* RbAuS2O8 in P-1, no. 2: evGW0@PBEsol computed direct band gap 5.288 eV
* PbZn4S3Se2 in C2/m, no. 12: r²SCAN volume per atom 20 Å³/atom
* Ba3ZnO4 in Amm2, no. 38: DD-r2SCANH computed VBM–CBM gap 3.7 eV
* KPrS2 in R-3m, no. 166, (0001) plane strained biaxially by +1.6%: SevenNet-l3i5 (machine-learned potential) total energy per atom referenced to zero strain 3.788 meV per atom, average in-plane normal stress (+ tensile, − compressive) 1.297 GPa
* Pt3CuGe6 in R-3m, no. 166: PET-OMat-S (machine-learned potential) G_VRH 26.84 GPa, VRH Young's modulus 74.52 GPa, elastic stiffness coefficient c11 142.7 GPa, elastic stiffness coefficient c12 95.85 GPa, elastic stiffness coefficient c13 81.04 GPa, elastic stiffness coefficient c33 204.4 GPa
* Ni2Se3 in R-3, no. 148: PET-OMat-S (machine-learned potential) volume per atom 17 Å³/atom
* La4PbAsTe2 in P2/m, no. 10: r2SCAN+rVV10 electronic density of states near the Fermi level (within about 0.2 eV) 0.336 states/eV per atom
* Fe7Pb in I4/mmm, no. 139: DFT-LDA ΔE_f 0.2 eV per atom
* InGaSe2 in P4/mmm, no. 123: HSE computed VBM–CBM gap 0.0 eV
* TiNb15 in Pm-3m, no. 221, (110) plane strained biaxially by +0.8%: r²SCAN ρ_calc 8.297 g/cc, average distance from each atom to its closest neighbor 2.837 Å, minimum distance from Ti to its nearest neighbors 2.860 Å, longest center-to-vertex distance in the Ti coordination polyhedron 2.889 Å, relative change in the (110) interplanar spacing -1.165 %
* CsHg in P-1: HSE computed VBM–CBM gap 0.0 eV
* NaIn2Cl3 in Immm, no. 71: GAM (remark: without LO-TO splitting) highest phonon wavenumber at q = 0 (without LO–TO splitting) 146 cm-1
* NbRu4Al3 in Cmmm, no. 65: PET-MAD-S 1.6 (machine-learned potential) total energy with respect to the P4/mmm-ordered phase 28.25 meV per atom
* YCoC in P42/mmc, no. 131: PET-OMat-S (machine-learned potential) elastic stiffness coefficient c44 29.88 GPa, Poisson's ratio (Hill) 0.347, polycrystalline longitudinal sound velocity 5.975 km s⁻¹, shear sound speed (polycrystalline) 2.892 km s⁻¹, Debye temperature from elastic wave velocities 391.3 K
* Sc2AsBi in P4/mmm, no. 123: GGA-PBEsol (remark: without LO-TO splitting) highest phonon wavenumber at q = 0 (without LO–TO splitting) 262 cm-1
* V5Co in Cmmm, no. 65, (001) plane strained biaxially by +0.75%: r²SCAN cell parameter a 2.970 Å, cell parameter along the b axis 12.44 Å, unit-cell parameter c 4.115 Å, ρ_calc 6.854 g/cc, average distance from each atom to its closest neighbor 2.526 Å, minimum distance from Co to its nearest neighbors 2.515 Å